First-principles data

When Ag3ICl2Br6 (C2/m, monoclinic) is calculated with HSE06 hybrid DFT, the calculated Eg is 1.45 eV. We ran r2SCAN meta-GGA on a (11-20)-oriented YPt2Ga surface (P6_3/mmc, hexagonal) (t_film = 10.8 Å) and found that its work function Φ is 3.95 eV. We ran r2SCAN meta-GGA on LaY5N6 (C2/m, monoclinic) and found that its average nearest-neighbor distance around Y (CN = 6) is 2.471 angstrom. We ran HSE06 hybrid DFT on BaSr2Mg2As4 (C2/m, monoclinic) (remark: doubtful: it includes the strain energy of another functional's geometry) and found that its formation energy referenced to the C2/m phases of Ba3Mg2As4 and Sr3Mg2As4 is 20.90 meV/atom. We ran mBEEF on an As atom occupying an O lattice site (next to 2 Ge and 1 Si) in GeSiO4 (Cmmm, orthorhombic) (1 out of 32) (remark: doubtful: it includes the strain energy of another functional's geometry) and found that its energy of substitution is 9.85 eV. When an As atom occupying a Se lattice site in Cs2CaSe2 (C2/c, monoclinic) (1 out of 12) is calculated with HSE06 hybrid DFT, the lattice constant a is 10.94 angstrom, the b lattice parameter is 14.38 angstrom, the c-axis length is 7.387 angstrom, the ⟨dNN⟩ (dopant site, 2-fold coordination) is 2.963 angstrom and the change in average atomic volume is 0.632 %. We ran r2SCAN meta-GGA on an Y atom occupying a Nb lattice site in niobium hemicarbide (P-3m1, trigonal) (1 out of 18) and found that its lattice constant a is 3.155 angstrom, its c-axis length is 5.015 angstrom, its ⟨dNN⟩ (dopant site, 3-fold coordination) is 2.379 angstrom and its change in average atomic volume is 2.076 %. When SrRhZn (P4/nmm) is calculated with PET-OMAD-S (machine-learned potential), the atomic volume is 23.2 Å³ per atom.